According to r²SCAN+rVV10, H2 adsorbed on AlN(0001), with NH2 on three in four of the top Al atoms and NH3 on the rest, carrying the product of Ru(C6H6)(chd) → Ru(C6H6)* + chd (in-plane cell area 1.00 nm²) (remark: its electronic state is in doubt; the polar slab has an unscreened field; the precursor's own reaction is doubtful; the reference surface relaxed to a lower form) has a supercell dipole moment change due to adsorption, positive when the positive end points to the vacuum of -0.01 e Å and a ΔE_ZPE of adsorption of 0.06 eV.
At the transition-state theory on r²SCAN+rVV10 level, tricarbonyl(trimethylenemethane)ruthenium adsorbed on a full inhibitor layer of butylphosphonic acid (bound by BuPO3H2 + OH* → PC4H10O3* + H2O; 3.8 per nm²), less one molecule per cell, on disordered RuO2/Ru(0001) with 3.8 OH nm⁻², a stand-in for ruthenium's native oxide (in-plane cell area 1.57 nm²) (remark: not checked against measurements; its electronic state is in doubt; one patch of a glass that a learned potential made; the reference layer relaxed to a lower form; with estimated vibrations) shows an activation energy for molecular desorption from the Arrhenius equation at 250 °C of 0.48 eV, a log10 of the pre-exponential factor for molecular desorption in s⁻¹ at 250 °C of 17.6, a log10 of the molecular desorption rate constant in s⁻¹ at 150 °C of 11.8 and a log10 of the molecular desorption rate constant in s⁻¹ at 250 °C of 13.0.
According to ωB97M-V//r²SCAN+rVV10, the reaction MoOCl4 → MoOCl4* (with its Mo=O added across a bond of the surface's Si, which opens) on Cl-terminated α-cristobalite SiO2(101) (4.9 Cl/nm²) (in-plane cell area 1.63 nm²) (remark: not checked against measurements) has a reaction energy from the separated reactants to the adsorbed products of 1.81 eV.
According to r²SCAN+rVV10, the reaction C6H6N* + H2O → aniline + OH* at a full inhibitor layer of aniline (bound by aniline → C6H6N* + H*; 4.5 per nm²) on bare C54-phase TiSi2(001) (in-plane cell area 1.57 nm²) (remark: this method missed its lab check on layers' densities and losses; the slab has a lower form) has a reaction energy from the separated reactants to the adsorbed products of -0.85 eV, a reaction energy from the separated reactants to the separated products of 0.77 eV and an energy required to desorb the gaseous product of 1.63 eV.
According to optB88-vdW//r²SCAN+rVV10, the reaction MoO2Cl2 → MoO2Cl* + Cl* at a full inhibitor layer of butylphosphonic acid (bound by BuPO3H2 → PC4H10O3* + ½ H2; 4.8 per nm²) on clean Pt(111) (in-plane cell area 1.67 nm²) (remark: not checked against measurements; from a constrained structure, not a true saddle; the top may be a constrained point on the way into the layer) has an apparent barrier (transition state vs. separated reactants) of 0.94 eV and a transition-state energy difference between the inhibited and uninhibited surfaces (inhibited − uninhibited, each at its best site) of 2.05 eV.
At the r²SCAN+rVV10 level, tetraisopropoxohafnium adsorbed on a full inhibitor layer of butanethiol (bound by BuSH → C4H9S* + ½ H2; 6.1 per nm²) on bare W(110) (1.48 nm² cell) (remark: not checked against measurements) shows a molecular E_ads, negative for exothermic adsorption of -0.72 eV.
According to rev-vdW-DF2//r²SCAN+rVV10, the reaction Mo(CO)6 → Mo(CO)5* + CO* at a full inhibitor layer of 1-hexyne (bound by BuCCH → C6H9* + ½ H2; 5.6 per nm²), less one molecule per cell, on clean (100) surface of TiN (in-plane cell area 1.78 nm²) (remark: not checked against measurements) has a reaction energy from the separated reactants to the adsorbed products of 0.32 eV.
According to r²SCAN+rVV10, Si2H6 adsorbed on amorphous HfO2 with 6.7 OH/nm² (in-plane cell area 1.19 nm²) (remark: one patch of a glass that a learned potential made) has a shortest H–Hf distance between the molecule and the surface (H in the molecule, Hf in the surface) of 2.54 Å.
At the optB88-vdW//r²SCAN+rVV10 level, the reaction Ru(CO)3(chd·H)* + H2 → RuH(CO)3(chd·H)* + H* (with that H on an atom that held the fragment) on amorphous TiO2 with 4.1 OH per nm², carrying the product of O-H* + Ru(chd)(CO)3 → O-Ru(CO)3(chd·H)* (1.46 nm² cell) (remark: not checked against measurements; one patch of a glass that a learned potential made) shows a reaction energy from the separated reactants to the adsorbed products of 0.24 eV.
At the transition-state theory on r²SCAN+rVV10 level, the reaction C6H13S* → C6H13* + S* at a full inhibitor layer of hexanethiol (bound by HexSH → C6H13S* + ½ H2; 5.9 per nm²) on clean Mo(110) (in-plane cell area 1.54 nm²) (remark: this method missed its lab check on layers' densities and losses; the products may lie far above their lowest places; with estimated vibrations) shows a log10 of the backward rate constant (s⁻¹) at 250 °C of 7.6.
According to transition-state theory on r²SCAN+rVV10, tetrakis(dimethylamido)hafnium adsorbed on a full inhibitor layer of bis(dimethylamino)dimethylsilane (bound by SiMe2(NMe2)2 → SiC4H12N* + C2H6N*; 1.3 per nm²) on bare cubic TaN(100), distorted (in-plane cell area 1.54 nm²) (remark: not checked against measurements; its electronic state is in doubt; the ideal slab's distortion is peculiar to this cell; with estimated vibrations) has an activation energy for molecular desorption from the Arrhenius equation at 250 °C of 0.76 eV, a log10 of the pre-exponential factor for molecular desorption in s⁻¹ at 250 °C of 19.1, a log10 of the molecular desorption rate constant in s⁻¹ at 150 °C of 10.0, a log10 of the molecular desorption rate constant in s⁻¹ at 250 °C of 11.8 and a log10 of the molecular desorption rate constant in s⁻¹ at 350 °C of 12.9.
At the HSE06-D3(BJ)//r²SCAN+rVV10 level, the reaction O-H* + SiMe2(C2H4CF3)(NMe2) → O-SiMe2(C2H4CF3)* + HNMe2 (SiMe2(C2H4CF3)(NMe2) = (dimethylamino)dimethyl(3,3,3-trifluoropropyl)silane) on amorphous Al2O3 with 7.2 OH/nm² (in-plane cell area 1.11 nm²) (remark: not checked against measurements; one patch of a glass that a learned potential made; the slab has a lower form) shows a reaction energy from the separated reactants to the adsorbed products of -2.07 eV and an energy required to desorb the gaseous product of 0.84 eV.
At the transition-state theory on optB88-vdW//r²SCAN+rVV10 level, the reaction O-[C6H11]* + HfCl4 → O-HfCl3* + [C6H11]Cl at a full inhibitor layer of 3-hexyne (bound by hexyne + H* → C6H11*; 2.8 per nm²) on Cu2O(100) with 5.6 bridging OH per nm² (a model of copper's native oxide) (1.43 nm² cell, gas at 10 Pa) (remark: not checked against measurements; a higher saddle may lie on the way; an unconfirmed saddle; other bonds change too; the separated products may be too high; with estimated vibrations) shows a lg(r_net / s⁻¹) per site, competing pathways excluded, T = 150 °C of -24.7, a lg(r_net / s⁻¹) per site, competing pathways excluded, T = 250 °C of -20.2 and a lg(r_net / s⁻¹) per site, competing pathways excluded, T = 350 °C of -17.2.
According to transition-state theory on r²SCAN+rVV10, the reaction [C2H4S2]H* + Ru(EtCp)2 → [C2H4S2]Ru(EtCp)* + EtCpH (Ru(EtCp)2 = bis(ethylcyclopentadienyl)ruthenium) at a full inhibitor layer of 1,2-ethanedithiol (bound by ethanedithiol + NH2* → C2H5S2* + NH3; 3.4 per nm²) on amorphous Si3N4 with 4.3 NH2 and 4.3 NH per nm² (1.16 nm² cell, gas at 10 Pa) (remark: not checked against measurements; crowded by its periodic images; its edge-sharing tetrahedra may be unusually reactive; one patch of a glass that a learned potential made; the reference layer relaxed to a lower form; the slab has a lower form; with estimated vibrations) has an Arrhenius activation energy of the reaction from the adsorbed state at 250 °C of 1.60 eV, a log10 of the first-order pre-exponential factor for reaction of the adsorbed species in s⁻¹ at 250 °C of 13.7 and a log k (base 10, k in s⁻¹) for the surface reaction from the adsorbed state at 250 °C of -1.7.
At the r²SCAN+rVV10 level, HfCl4 adsorbed on a full inhibitor layer of butylphosphonic acid (bound by BuPO3H2 → PC4H10O3* + H*; 2.8 per nm²) on wurtzite CoO(0001) with 5.7 bridging OH per nm² (a model of native cobalt oxide) (in-plane cell area 1.40 nm²) (remark: not checked against measurements; it binds more strongly between the inhibitors) shows a molecular E_ads, negative for exothermic adsorption of -1.48 eV.
At the transition-state theory on HSE06-D3(BJ)//r²SCAN+rVV10 level, the reaction Si-H* + RuO4 → Si-(RuO4·H)* on Si(100)-(2×1) surface with one NH2 and one H per dimer and all NH2 groups aligned on one side of the row (1.18 nm² slab cell, gas phase at 10 Pa) (remark: r2SCAN+rVV10 missed its lab check on sticking probabilities; a lower path may exist; a lower, reacted state exists; an electron probably moves on adsorption; its electronic state is in doubt) shows an Arrhenius activation energy of the reaction from the adsorbed state at 250 °C of 0.12 eV and a log k (base 10, k in s⁻¹) for the surface reaction from the adsorbed state at 250 °C of 10.8.
According to HSE06-D3(BJ)//r²SCAN+rVV10, the reaction O-H* + MoCl5 → O-MoCl4* + HCl at a full inhibitor layer of bis(dimethylamino)dimethylsilane (bound by SiMe2(NMe2)2 + H* → SiC4H12N* + C2H7N; 2.0 per nm²), less one molecule per cell, on amorphous MoO3 with 4.1 × 10¹⁴ OH/cm² (model of Mo native oxide) (in-plane cell area 1.46 nm²) (remark: not checked against measurements; one patch of a glass that a learned potential made; the reference layer relaxed to a lower form; the top may be a constrained point on the way into the layer) has an apparent barrier (transition state vs. separated reactants) of -0.99 eV and a transition-state energy difference between the inhibited and uninhibited surfaces (inhibited − uninhibited, each at its best site) of -0.87 eV.
According to transition-state theory on optB88-vdW//r²SCAN+rVV10, the reaction C6H9* + H2O → BuCCH + OH* at a full inhibitor layer of 1-hexyne (bound by BuCCH → C6H9* + ½ H2; 6.1 per nm²) on clean Cu(111) (1.48 nm² slab cell, gas phase at 10 Pa) (remark: r2SCAN+rVV10 missed its lab check on layers' densities and losses; other bonds change too) has an Ea,des of the gaseous product at 250 °C (Arrhenius) of 1.29 eV and a log10 k_des (k_des in s⁻¹) for the gaseous product at 250 °C of 7.4.
According to transition-state theory on optB88-vdW//r²SCAN+rVV10, the reaction Mo(C6H6)(C6H6·H)* + H2 → MoH(C6H6)(C6H6·H)* + H* (with that H on an atom that held the fragment) on amorphous Ta2O5 with 4.7 OH/nm² after O-H* + Mo(C6H6)2 → O-Mo(C6H6)(C6H6·H)* (1.27 nm² slab cell, gas phase at 10 Pa) (remark: not checked against measurements; a by-product's leaving isn't counted; a lower path may exist; a product has no bond to the surface, and might desorb; one patch of a glass that a learned potential made; other bonds change too; the product can fall back, so it assumes a further step that takes 1 s; the slab has a lower form; with estimated vibrations) has a lg(r_net / s⁻¹) per site, competing pathways excluded, T = 150 °C of -12.0, a lg(r_net / s⁻¹) per site, competing pathways excluded, T = 250 °C of -11.6, a lg(r_net / s⁻¹) per site, competing pathways excluded, T = 350 °C of -11.4 and a lg(r_net / s⁻¹) per site, competing pathways excluded, T = 450 °C of -11.2.
At the r²SCAN+rVV10 level, the reaction [C4H10O3P]* + Ru(tmm)(CO)3 → [C4H10O3P]Ru(tmm)(CO)2* + CO (Ru(tmm)(CO)3 = tricarbonyl(trimethylenemethane)ruthenium) at a full inhibitor layer of butylphosphonic acid (bound by BuPO3H2 → PC4H10O3* + ½ H2; 5.4 per nm²), less one molecule per cell, on clean Co(0001) (in-plane cell area 1.47 nm²) (remark: not checked against measurements; a spectator ligand has slipped on or left its metal; other bonds change too) shows a reaction energy from the separated reactants to the adsorbed products of 0.88 eV.
At the r²SCAN+rVV10 level, the reaction MoO2Cl2 → MoOCl* + O* + Cl* (in which further bonds part too) on bare WC(0001), ending in W (0.88 nm² cell) (remark: this method missed its lab check on barriers; a bond of the adsorbed molecule is much longer than in the gas; a lower path may exist; a lower, reacted state exists; a structure isn't fully relaxed; other bonds change too) shows a surface reaction barrier starting from the adsorbed state of 1.24 eV.
According to r²SCAN+rVV10, MoOCl4 adsorbed on Si0.5Ge0.5(100)-(2×1) slab with one H adsorbed on each atom of the surface dimers (in-plane cell area 1.22 nm²) (remark: an electron probably moves on adsorption; one random arrangement of the alloy) has a supercell dipole moment change due to adsorption, positive when the positive end points to the vacuum of -0.84 e Å, a ΔE_ZPE of adsorption of 0.00 eV and a harmonic adsorption entropy at 250 °C and 1 bar of -165 J/(mol K).
According to transition-state theory on rev-vdW-DF2//r²SCAN+rVV10, the reaction [C6H6N]* + Ru(EtCp)2 → EtCp* + [C6H6N]Ru(EtCp) (Ru(EtCp)2 = bis(ethylcyclopentadienyl)ruthenium) at a full inhibitor layer of aniline (bound by aniline + OH* → C6H6N* + H2O; 3.3 per nm²), less one molecule per cell, on hydroxylated hexagonal La2O3(0001) (10.0 OH/nm²) (1.20 nm² slab cell, gas phase at 10 Pa) (remark: not checked against measurements; from a constrained structure, not a true saddle; the constraint may raise the top; the slab has a lower form; the surface has many forms, and lower ones may exist; the true top may be higher; with estimated vibrations) has a lg(r_net / s⁻¹) per site, competing pathways excluded, T = 150 °C of -43.5, a lg(r_net / s⁻¹) per site, competing pathways excluded, T = 250 °C of -35.5 and a lg(r_net / s⁻¹) per site, competing pathways excluded, T = 350 °C of -30.0.
At the transition-state theory on optB88-vdW//r²SCAN+rVV10 level, the reaction O-[C6H11]* + MoO2Cl2 → O-MoOCl2(O[C6H11])* at a full inhibitor layer of 3-hexyne (bound by hexyne + H* → C6H11*; 2.7 per nm²), less one molecule per cell, on amorphous WO3 with an OH density of 4.1 nm⁻², as a model of native W oxide (1.46 nm² slab cell, gas phase at 10 Pa) (remark: not checked against measurements; one patch of a glass that a learned potential made; the product can fall back, so it assumes a further step that takes 1 s; with estimated vibrations) shows a lg(r_net / s⁻¹) per site, competing pathways excluded, T = 250 °C of -14.2, a lg(r_net / s⁻¹) per site, competing pathways excluded, T = 400 °C of -11.5 and a lg(r_net / s⁻¹) per site, competing pathways excluded, T = 550 °C of -11.6.
At the optB88-vdW//r²SCAN+rVV10 level, HfCl4 adsorbed on a full inhibitor layer of butanethiol (bound by BuSH → C4H9S* + ½ H2; 5.7 per nm²), less one molecule per cell, on Ru(0001) + (2×2)-O_hcp at θ = 1/4 (in-plane cell area 1.76 nm²) (remark: not checked against measurements; the reference layer relaxed to a lower form) shows a molecular E_ads, negative for exothermic adsorption of -0.51 eV.
According to r²SCAN+rVV10, aniline adsorbed on 2×1-reconstructed Ge(100) with both atoms of each dimer terminated by one H apiece (in-plane cell area 1.28 nm²) has a shortest C–H distance between the molecule and the surface (C in the molecule, H in the surface) of 2.61 Å.
According to rev-vdW-DF2//r²SCAN+rVV10, (cyclopentadienyl)tris(dimethylamido)hafnium adsorbed on bare NiSi(010), in the setting Pnma, whose b is the shortest axis (1.13 nm² cell) (remark: not checked against measurements; the slab has a lower form) has a molecular E_ads, negative for exothermic adsorption of -1.83 eV.
At the r²SCAN+rVV10 level, the reaction Ru(EtCp)2 → C14H17Ru* + H* (by C-H scission; Ru(EtCp)2 = bis(ethylcyclopentadienyl)ruthenium) at a full inhibitor layer of aniline (bound by aniline → C6H6N* + ½ H2; 4.3 per nm²) on clean (110) surface of NiAl (in-plane cell area 0.92 nm²) (remark: not checked against measurements; from a constrained structure, not a true saddle) shows an apparent barrier (transition state vs. separated reactants) of 3.17 eV, a surface reaction barrier starting from the adsorbed state of 3.93 eV and a transition-state energy difference between the inhibited and uninhibited surfaces (inhibited − uninhibited, each at its best site) of 3.33 eV.
At the transition-state theory on r²SCAN+rVV10 (no better than guessing on published processes) level, the initial uptake of tetrakis(dimethylamido)hafnium with no inhibitor on bare cubic TaN(100), distorted versus amorphous HfO2 with 6.7 OH per nm² (10 Pa precursor partial pressure) (remark: this method missed its lab check on sticking probabilities; first steps on ideal surfaces, not a film's selectivity; one patch of a glass that a learned potential made; this approach missed its lab check on selectivity; uptake on TaN(100) may be too high) shows a decades of uptake selectivity, TaN(100) over HfO2, at 150 °C of 0.0, a decades of uptake selectivity, TaN(100) over HfO2, at 250 °C of 0.0 and a decades of uptake selectivity, TaN(100) over HfO2, at 350 °C of 0.0.